Calculated properties

- MgAg8Sn2 [C2/m], (001) surface, 12.7 Å film: HSEsol calculated band gap 0.0 eV
- InNb<sub>5</sub> [P4/mmm, tetragonal], (110) surface plane, slab thickness = 7.2 Å: HSE06 calculated band gap 0.0 eV
- Al<sub>6</sub>Zn<sub>3</sub>La<sub>2</sub> [P-62m, hexagonal], (10-10) surface plane, slab thickness = 6.7 Å: HSE06 calculated band gap 0.0 eV
- AgZr<sub>4</sub> [I4/mmm, tetragonal], (001) surface plane, slab thickness = 10.6 Å: r²SCAN calculated band gap 0.0 eV
- Ta<sub>3</sub>B<sub>2</sub>, (101) slab, around 9 angstroms thick, outermost tantalum swapped out for vanadium: HISS calculated band gap 0.0 eV
- LiF<sub>2</sub>H [R-3m, rhombohedral]: PBEsol+D3(BJ) calculated band gap 8.2 eV
- CuYbSb<sub>2</sub> [P4/nmm, tetragonal]: HSE06 calculated band gap 0.0 eV
- IrLaO<sub>4</sub> [P2<sub>1</sub>/c, monoclinic]: BEEF-vdW calculated band gap 0.0 eV
- Rb3BAs2 [C2/c], (110) surface, 19.5 Å film: HISS calculated band gap 1.9 eV
- MoW<sub>5</sub>V<sub>6</sub> [Immm, orthorhombic]: PBEsol+DMFT calculated band gap 0.0 eV
- Nb<sub>2</sub>TiN<sub>3</sub> [P-6m2, hexagonal], (11-20) surface plane, slab thickness = 8.7 Å: HSE06 calculated band gap 0.0 eV
- CdSnSb2, (110) film, about 14 Å thick, with Bi for the outermost Sb: HSEsol calculated band gap 0.6 eV
- PtGaS [P21], (001) surface, 8.4 Å film: HSE06 calculated band gap 0.0 eV
- NiIr<sub>4</sub>W<sub>5</sub> [P4/mmm, tetragonal], (110) surface plane, slab thickness = 3.9 Å: HSE06 calculated band gap 0.0 eV
- TiRhP [P-62m]: HSEsol calculated band gap 0.0 eV
- Zn<sub>3</sub>Mg<sub>2</sub>Te<sub>5</sub> [I-4m2, tetragonal], (100) surface plane, slab thickness = 8.8 Å: HSE06 calculated band gap 2.8 eV